DFT results

Task: estimate the r2SCAN result for Zr6Zn5Al (space group No. 71).
Answer: Drude plasma frequency 2.89 eV, √⟨v_F²⟩ 3.29 ×10⁵ m/s, electrical resistivity times electron MFP 20.9 ×10⁻¹⁶ Ω m², ω_p,min 2.80 eV, ħω_p (max) 2.97 eV and resistivity–mean free path product along the best axis 20.1 ×10⁻¹⁶ Ω m²

Task: estimate the r2SCAN+U+rVV10 result for ordered Rb0.5K0.5CoBr3 (space group No. 15).
Answer: d_NN(Co–Br) 2.37 Å, d_NN(K–Br) 3.13 Å and d_NN(Rb–Br) 3.41 Å

Task: estimate the r2SCAN result for W2RuB2 (space group No. 71).
Answer: interband imaginary permittivity ε″ at 3 eV 17 and interband imaginary permittivity ε″ at 5 eV 14

Q: What does r2SCAN+U give for ZnNiSnO(PO4)2 (space group Pnma)?
A: The average volume per atom is 12.3 Å^3/atom.